- hydrogen interstitial in melt-quenched amorphous InGaZnO<sub>4</sub> (3 K/ps), in charge state -1, bonded as H–O(Ga)(In)2 with O–Ga 1.97 Å and O–In 2.23, 2.58 Å, next O 1.71 Å from H: r²SCAN (remark: a learned potential made the glass; this method's wavenumbers just missed their lab check) O-H stretching mode frequency (harmonic) 3192 cm-1, O–H bond distance 0.993 Å, net Bader charge of H 0.60 e